Calculated properties

compound & space group & system & theory & remark & result \\
\hline
Sc3SiVO9 & P6_3, hexagonal & - & PBE+U & - & ΔE_f -3.31 eV per atom \\
Hf2Zr3C5 & R-3m & - & DFT (r2SCAN) & - & ΔE_f -1.11 eV per atom \\
CuPt-ordered Ga2PAs & - & - & GFN1-xTB (tight binding) & - & volume 23.2 Å3/atom \\
Mn2AuZn & P4/mmm & +1.12% shear strain between [001] and [110] & SevenNet-l3i5 (machine-learned potential) & doubtful: it relaxed to a cell whose proportions differ from the given one's by over 8% & strain energy 0.284 meV atom⁻¹; shearing stress 0.512 GPa \\
SrAl2TiO6 & R32, rhombohedral & - & DFT (r2SCAN) & - & electron band mass 1.51 m₀ \\
CrFeCl4 & Cm, monoclinic & (001)-plane biaxial strain: -1.2% & DFT-LDA & - & average DOS within approximately ±0.2 eV of the Fermi level 0.678 states/eV per atom; electron spin polarization in an energy window around E_F -15.72 %; highest spin magnetic moment among all atomic sites 3.664 μB; strain energy 1.777 meV atom⁻¹; mean in-plane normal stress in the tension-positive convention -1.232 GPa \\
IrNiSi2 & P4mm, tetragonal & - & DFT-LDA & - & lowest optical phonon frequency at Γ (imaginary shown as negative) 142.1 cm-1 \\
Ru3NiSi3 & Pnma, orthorhombic & - & DFT (PBE) & - & volume 12.4 Å3/atom \\
MgZn3O4 & I-42m, tetragonal & - & DFT (PBEsol) & - & length of lattice vector a 4.556 Å; c 9.107 Å; mass density 4.998 g/cm3; average nearest-neighbour interatomic distance 1.971 Å \\
SiGe & Cm, monoclinic & (010)-plane biaxial strain: -1.6% & Tersoff (force field) & - & volume 20.8 Å3/atom \\
α′-Ag3In & Pm-3m & at 15 GPa & DFT (PBEsol) & - & lowest optical phonon frequency at Γ (imaginary shown as negative) 129.0 cm-1 \\
Fe2CoCu & P2/m, monoclinic & - & PET-OMat-S (machine-learned potential) & - & lowest optical phonon frequency at Γ (imaginary shown as negative) 118.8 cm-1 \\
ZrPt2Se6 & P-3m1 & - & GFN1-xTB (tight binding) & doubtful: it relaxed to a cell whose proportions differ from the given one's by over 8% & volume 20.2 Å3/atom \\
HfZrS4 & - & 2D sheet & DFT-LDA & - & length of lattice vector a 3.593 Å; unit-cell parameter b 12.44 Å; average nearest-neighbour interatomic distance 2.520 Å; vertical distance between the top and bottom atoms 2.892 Å; minimum first-shell distance around Hf 2.513 Å; distance from Hf to its farthest first-shell neighbor 2.519 Å \\
Nb2CS & P63/mmc & on the lattice of Zr2CS & DFT (PBEsol) & - & average nearest-neighbour interatomic distance 2.368 Å; average nearest-neighbor distance at the 3-coordinate Nb site 2.245 Å \\
Sr2HfTiO6 & C2/m, monoclinic & - & DFT (PBEsol) & - & electron band mass 0.72 m₀ \\